Within r2SCAN+rVV10, CsKSiTe2Se [C2/m] is found to have a V_zz at the Cs nucleus of 5.25 ×10²¹ V/m², an asymmetry parameter of the electric field gradient at Cs of 0.24, a size of the Cs NMR quadrupolar coupling C_Q of 0.435 MHz, a highest ν_NQR(Cs) of 0.093 MHz, a V_zz at the K nucleus of -1.08 ×10²¹ V/m² and an asymmetry parameter of the electric field gradient at K of 0.27.
Within r2SCAN+rVV10 shifted to the HSE06 gap, ZrSnS4 [Pmn21] is found to have a n_a(589 nm) of 3.55, a refractive index n along [010] at λ = 589 nm of 3.60 and a RI at 589 nm (along c) of 2.83.
CdZnO2 [Pmn21] was studied in DFT-r2SCAN, where its B/G ratio equals 4.74, its longitudinal wave velocity equals 5.00 km/s, its speed of sound (transverse waves) equals 2.03 km/s, its average elastic wave velocity v_m equals 2.30 km/s, its Debye temp. equals 285 K and its lower limit of lattice thermal conductivity equals 0.88 W/mK.
Within DFT-r2SCAN, Hf4PdC3 [R-3m] is found to have an interband contribution to ε_2 at 0.5 eV of 55, an interband contribution to ε_2 at 0.75 eV of 41, an interband contribution to ε_2 at 1 eV of 32, an interband contribution to ε_2 at 1.25 eV of 25, an interband contribution to ε_2 at 1.5 eV of 17 and an interband contribution to ε_2 at 2 eV of 17.
Within r2SCAN+rVV10, CuCrP2S6 [P21/c] is found to have a slope of E_g versus pressure of 34.0 meV/GPa, a calculated bandgap volume deformation potential α_V of -1.01 eV, a calculated direct band gap deformation potential ∂E_g,dir/∂ln V of -0.88 eV, a d ln μ/d ln V of the magnetic moment μ of 0.17 and a B of 29.8 GPa.
Within r2SCAN+rVV10 shifted to the HSE06 gap, C12H8N4O14Pr2 [C2/c] (remark: 4f levels left out) is found to have a direct absorption onset at α = 1 μm⁻¹ of 4.58 eV, a calculated absorption threshold measured from the band-gap energy of 0.04 eV, a direct absorption onset at α = 10 μm⁻¹ of 4.68 eV, a direct-transition absorption coefficient α(589 nm) of 0.00 per μm and an ideal solar cell efficiency η (thickness L = 0.5 μm, direct absorption) of 0.0 %.
Within DFT-r2SCAN, Sc3CSbN [P-3m1] is found to have a Sc–C nearest-neighbor distance of 2.19 angstrom, a Sc–N nearest-neighbor distance of 2.22 angstrom and a Sc–Sb nearest-neighbor distance of 3.03 angstrom.
Within DFT-r2SCAN, Ti5SnSb2 [I4/mcm] is found to have a n(Sb 5s) per atom summed over filled states of 1.5, an occupied Sb 5s band center relative to the Fermi level of -10.47 eV, a n(Sb 5p) per atom summed over filled states of 3.8 and an occupied Sb 5p band center relative to the Fermi level of -3.87 eV.
Ag2SnSe3 [Fdd2] was studied in r2SCAN+rVV10 shifted to the HSE06 gap, where its calculated absorption threshold measured from the band-gap energy equals 0.49 eV, its direct absorption onset at α = 10 μm⁻¹ equals 2.06 eV, its direct-transition absorption coefficient α(589 nm) equals 12 per μm and its ideal solar cell efficiency η (thickness L = 0.5 μm, direct absorption) equals 18.6 %.
MgCu2In [Fm-3m] was studied in DFT-r2SCAN, where its average Bader charge of Mg equals 1.59 e, its average Bader charge of Cu equals -0.69 e and its average Bader charge of In equals -0.21 e.
Ho2Ni2Sn [P4/mbm] was studied in DFT-r2SCAN, where its second-order elastic constant C11 equals 147 GPa, its second-order elastic constant C12 equals 66.5 GPa, its second-order elastic constant C13 equals 80.1 GPa, its second-order elastic constant C33 equals 122 GPa, its second-order elastic constant C44 equals 48.3 GPa and its second-order elastic constant C66 equals 43.2 GPa.
KRuH2Br8 [C2/m] was studied in r2SCAN+rVV10, where its hole eff. mass (b direction) equals 0.49 m₀ and its a-axis hole mass m_h,a equals 2.2 m₀.